Computed values

(001) tetragonal Mg2Sc2Zr surface (I4/mmm), 11.0 Å film by DFT (PBEsol) -> density of electronic states g(E) within roughly 0.2 eV on either side of the Fermi level 1.147 states/eV per atom